Simulation summary

We ran EAM (force field) on WMo$_2$Al (Ama2) (uniaxially strained by +1.2% along [001]) and found that its strain energy is 1.974 meV per atom and its uniaxial stress (+ tensile, − compressive) is 3.191 GPa. We ran revTPSS on hexagonal caesium magnesium chloride (P6$_3$/mmc) (under biaxial strain of -3% in the (0001) plane) and found that its strain energy is 6.279 meV per atom and its average in-plane stress (tensile positive) is -1.145 GPa. We ran PBE+D3 on ordered In$_{0.8}$Al$_{0.2}$As (I$\bar{4}$m2) (uniaxially strained by -0.8% along [100]) and found that its strain energy is 0.406 meV per atom and its uniaxial stress (+ tensile, − compressive) is -0.593 GPa. We ran PET-OMat-S (machine-learned potential) on ZrVWC$_2$ (R3m) (under biaxial strain of +2.4% in the (0001) plane) and found that its strain energy is 16.87 meV per atom and its average in-plane stress (tensile positive) is 9.318 GPa.